Computed values

compound, space group, method, remark, ω_max(Γ) [cm-1]
NaYBi, I4/mmm, SevenNet-0 (machine-learned potential), without LO-TO splitting, 140
ScTaRu2Si2, Pmn21, PET-OMat-S (machine-learned potential), without LO-TO splitting, 407
PdNiGe2, P21/m, PET-OMat-S (machine-learned potential), without LO-TO splitting, 246
TiAuCu2, P4/mmm, PET-OMat-S (machine-learned potential), without LO-TO splitting, 226